DFT results

We ran r2SCAN on Os4CoWSc2B2 in P4/mbm and found that its ρ is 14.09 g/cm³, its signed distance to the hull of all other phases (positive above) is -17 meV/atom, its cohesive energy (E_coh) is 7.05 eV per atom and its density of states at the Fermi level is 0.41 per eV per atom.
When SiTeS4 in P2_1/c is calculated with r2SCAN+rVV10, the ρ is 3.22 g/cm³, the signed distance to the hull of all other phases (positive above) is 30 meV/atom and the cohesive energy (E_coh) is 3.62 eV per atom.
When Cu2AgPO4 in P1 is calculated with r2SCAN+rVV10, the ρ is 5.90 g/cm³, the signed distance to the hull of all other phases (positive above) is 43 meV/atom, the cohesive energy (E_coh) is 4.64 eV per atom and the density of states at the Fermi level is 0.10 per eV per atom.
When Al2FeMn in P4/mmm (no spin) is calculated with r2SCAN, the ρ is 5.81 g/cm³, the cohesive energy (E_coh) is 3.72 eV per atom and the density of states at the Fermi level is 1.558 per eV per atom.
When Y2Mn2O5 in P-3m1 is calculated with r2SCAN+U, the ρ is 5.12 g/cm³ and the signed distance to the hull of all other phases (positive above) is 72 meV/atom.
We ran r2SCAN+rVV10 on NiTe3 in R-3 and found that its ρ is 7.49 g/cm³, its cohesive energy (E_coh) is 3.21 eV per atom and its density of states at the Fermi level is 0.588 per eV per atom.
We ran r2SCAN on Ti2MnGa in F-43m and found that its ρ is 5.95 g/cm³, its signed distance to the hull of all other phases (positive above) is -18 meV/atom, its cohesive energy (E_coh) is 4.25 eV per atom and its density of states at the Fermi level is 0.05 per eV per atom.
We ran r2SCAN on InHf3N5 in C2/m and found that its ρ is 10.05 g/cm³, its signed distance to the hull of all other phases (positive above) is 25 meV/atom and its cohesive energy (E_coh) is 6.50 eV per atom.
We ran PBEsol on NaCa3Mn8Si8 in P4/mmm and found that its ρ is 4.34 g/cm³, its signed distance to the hull of all other phases (positive above) is 154 meV/atom and its density of states at the Fermi level is 0.44 per eV per atom.
Experiment gives AlLaO3 (rhombohedral perovskite, R-3c) a density of 6.51 g/cm³. We ran r2SCAN on AlLaO3 in P2_1/m and found that its ρ is 5.05 g/cm³ and its cohesive energy (E_coh) is 6.72 eV per atom.
We ran r2SCAN+rVV10 on Ti3As4 in C2/m and found that its ρ is 6.04 g/cm³, its cohesive energy (E_coh) is 4.67 eV per atom and its density of states at the Fermi level is 0.475 per eV per atom.
When MoMgO3 in Cc is calculated with r2SCAN+U, the ρ is 5.12 g/cm³ and the signed distance to the hull of all other phases (positive above) is 59 meV/atom.
When SrMnO2 in Pca21 is calculated with r2SCAN, the ρ is 4.78 g/cm³ and the cohesive energy (E_coh) is 5.09 eV per atom.
We ran r2SCAN+rVV10 on CuSb3 in C2/m (no spin) and found that its ρ is 6.96 g/cm³, its cohesive energy (E_coh) is 3.10 eV per atom and its density of states at the Fermi level is 0.263 per eV per atom.
We ran r2SCAN+rVV10 on Zn4Mn4Ba3As4Te5 in P4_2/mmc and found that its ρ is 5.76 g/cm³, its signed distance to the hull of all other phases (positive above) is 29 meV/atom and its cohesive energy (E_coh) is 3.50 eV per atom.
We ran r2SCAN+rVV10 on TiGe2N4 in R-3 and found that its ρ is 4.60 g/cm³, its signed distance to the hull of all other phases (positive above) is 104 meV/atom and its cohesive energy (E_coh) is 5.24 eV per atom.
When MnYBO5 in P2_1/c is calculated with r2SCAN+U, the ρ is 4.57 g/cm³ and the signed distance to the hull of all other phases (positive above) is 19 meV/atom.
We ran r2SCAN+rVV10 on GaHoBr6 in P-1 and found that its ρ is 4.47 g/cm³ and its signed distance to the hull of all other phases (positive above) is 4 meV/atom.
When Cu2TaSrAs3 in Cmce is calculated with r2SCAN, the ρ is 6.53 g/cm³, the signed distance to the hull of all other phases (positive above) is 89 meV/atom, the cohesive energy (E_coh) is 4.28 eV per atom and the density of states at the Fermi level is 0.20 per eV per atom.
When MoSnN2 in P2_1/m is calculated with r2SCAN+rVV10, the ρ is 7.68 g/cm³, the signed distance to the hull of all other phases (positive above) is 230 meV/atom, the cohesive energy (E_coh) is 4.91 eV per atom and the density of states at the Fermi level is 0.31 per eV per atom.
When Cd3TeO5 in P3_121 is calculated with r2SCAN+rVV10, the ρ is 7.10 g/cm³, the signed distance to the hull of all other phases (positive above) is 58 meV/atom and the cohesive energy (E_coh) is 3.56 eV per atom.
We ran r2SCAN on Ni2MnMg in Fm-3m and found that its ρ is 6.36 g/cm³, its signed distance to the hull of all other phases (positive above) is 17 meV/atom, its cohesive energy (E_coh) is 3.77 eV per atom and its density of states at the Fermi level is 0.20 per eV per atom.
We ran r2SCAN+U on K2Fe3O4 in Ibam and found that its ρ is 3.87 g/cm³ and its signed distance to the hull of all other phases (positive above) is 148 meV/atom.
We ran r2SCAN on Ga3Si5 in P-3m1 (no spin) and found that its ρ is 3.63 g/cm³, its cohesive energy (E_coh) is 3.91 eV per atom and its density of states at the Fermi level is 0.148 per eV per atom.
Experiment gives NaBeSb (Ni2In type, P63/mmc) a density of 3.71 g/cm³ (directly measured density). When NaBeSb in P213 is calculated with r2SCAN, the ρ is 3.56 g/cm³ and the cohesive energy (E_coh) is 2.62 eV per atom.
When MoNa3F6 in P2_1/c is calculated with r2SCAN, the ρ is 3.55 g/cm³, the signed distance to the hull of all other phases (positive above) is -13 meV/atom and the cohesive energy (E_coh) is 4.28 eV per atom.
We ran r2SCAN on BaHfSnTe5 in Pm and found that its ρ is 6.04 g/cm³, its signed distance to the hull of all other phases (positive above) is 91 meV/atom, its cohesive energy (E_coh) is 3.78 eV per atom and its density of states at the Fermi level is 0.08 per eV per atom.
When Sc2B in Pmmm is calculated with r2SCAN, the ρ is 3.19 g/cm³, the signed distance to the hull of all other phases (positive above) is 88 meV/atom, the cohesive energy (E_coh) is 5.11 eV per atom and the density of states at the Fermi level is 0.73 per eV per atom.
When Ti2ZrO5 in C2/m is calculated with r2SCAN+U, the ρ is 4.44 g/cm³ and the signed distance to the hull of all other phases (positive above) is 226 meV/atom.
We ran r2SCAN+rVV10 on Pd2O(SO4) in P2/m and found that its ρ is 5.44 g/cm³, its signed distance to the hull of all other phases (positive above) is 18 meV/atom, its cohesive energy (E_coh) is 4.24 eV per atom and its density of states at the Fermi level is 0.05 per eV per atom.
Experiment gives CrSmO3 (Pnma) a density of 7.352 g/cm³ (perovskite, from unit-cell volume). We ran r2SCAN on perovskite CrSmO3 and found that its ρ is 7.36 g/cm³ and its signed distance to the hull of all other phases (positive above) is -98 meV/atom.
We ran r2SCAN on PdMnGe2 in P2_1/m and found that its ρ is 8.11 g/cm³, its signed distance to the hull of all other phases (positive above) is 66 meV/atom, its cohesive energy (E_coh) is 4.01 eV per atom and its density of states at the Fermi level is 0.35 per eV per atom.